Calculated properties

We ran r2SCAN on Sc4Hf2TlIn [No. 123] ((001) plane strained biaxially by +0.75%) and found that its volume is 23.0 Å³ per atom.